r2SCAN+rVV10 gives a free-standing (111) film of 6 cation layers cut from monoclinic (P21/c) HfO2 (bare, doped with 2 N for O and 1 O vacancy per 49 Å² cell, dopants in the middle layers) (remark: not checked against measurements) a mean bond-vector change far from the dopant atoms of 0.04 Å.

r2SCAN+rVV10 gives a T-phase (P42/nmc) ZrO2 (101) film with 6 layers of metal ions and vacuum on both sides (indexed on a 3.6 × 3.6 × 5.2 Å cell, with 2 H2O taken up on each face, doped with 2 N for O and 1 O vacancy per 45 Å² cell, dopants in the second cation layer) (remark: not checked against measurements; includes a lasting rearrangement of the host) a mean bond-vector change far from the dopant atoms of 0.01 Å.